Calculated properties

With HSE03+SOC, we obtain for the CaCuSb (11-20) surface (P63/mmc) (t_film = 4.4 Å) (remark: doubtful: it includes the strain energy of another functional's geometry) a surface energy of 0.8 J/m2.
Calculations on the Ti4MoCo3 (110) surface (P4/mmm) (t_film = 4.3 Å) with HSE06 yield a calculated band gap of 0.0 eV.
Calculations on neutral palladium on the silver site (Pd_Ag) in ScPd2Ag (P4/mmm) (32-atom simulation cell) with r²SCAN yield a density of states within about 0.4 eV of the Fermi level of 0.140 states/eV per atom.
With BEEF-vdW, we obtain for the (100) surface of LaRuNiAs2 (P4/nmm) (8.5 Å film) a density of states within about 0.2 eV of the Fermi level of 0.787 states/eV per atom.
Calculations on PtTe (P42/mmc) with PET-OMAD-S (machine-learned potential) yield a formation energy of -0.1 eV/atom.
Calculations on Ge substituting for S in zinc-blende BeS (F-43m) (1 in 27) with r²SCANh yield a calculated widest gap near the Fermi level of 1.369 eV, a calculated gap between filled and empty levels of 0.000 eV, a net spin moment of the cell of 2 μB and a largest spin moment on one atom of 0.605 μB. As measured, undoped BeS (F-43m) has a band gap of 5.5 eV.
With HSEsol, we obtain for the (11-20) surface of Ti3AsSe3 (P63/m) (9.8 Å film) a calculated band gap of 0.0 eV.
Calculations on the (110) surface of Fe2PtPd (P4/mmm) (9.5 Å film) with GAM yield a work function of 4.4 eV.